DFT results

Q: What does r2SCAN with spin–orbit coupling give for negative charge carriers (e⁻) in rhombohedral NaScS$_2$ [R$\bar{3}$m, No. 166]?
A: The Seebeck coefficient at 600 K and a carrier concentration of 1e+18 cm⁻³ is -674 uV/K, the Seebeck coefficient at 600 K and a carrier concentration of 1e+19 cm⁻³ is -476 uV/K, the Seebeck coefficient at 600 K and a carrier concentration of 1e+20 cm⁻³ is -282 uV/K and the Seebeck coefficient at 600 K and a carrier concentration of 1e+21 cm⁻³ is -116 uV/K.

Task: estimate the r2SCAN with spin–orbit coupling result for p-type carriers in monoclinic CaInF$_5$ [C2/c, No. 15] (remark: The holes are so heavy that they may hop rather than move in bands, which the calculation assumes).
Answer: Seebeck coefficient at 600 K and a carrier concentration of 1e+18 cm⁻³ 825 uV/K, Seebeck coefficient at 600 K and a carrier concentration of 1e+19 cm⁻³ 627 uV/K, Seebeck coefficient at 600 K and a carrier concentration of 1e+20 cm⁻³ 429 uV/K and Seebeck coefficient at 600 K and a carrier concentration of 1e+21 cm⁻³ 233 uV/K